Formula	System	Functional	Remark	Thermodynamic transition level ε(+2/+1) relative to the valence band maximum of amorphous InGaZn<sub>4</sub>O<sub>7</sub> [eV]
interstitial carbon near the interface between amorphous HfO<sub>2</sub> and the underlying amorphous InGaZn<sub>4</sub>O<sub>7</sub>	1.1 Å into the amorphous InGaZn4O7 from interface 2, bonded to 3 O at charge +4, bonded to 1 In + 2 O at charge 0	r2SCAN	one site in one model; one charge is only metastable; includes a wider rearrangement of the stack; the defect moves or rebonds away from this site; not converged with the cell's size; its depth differs with its charge; the same calculation in HSE06 missed its lab check	3.23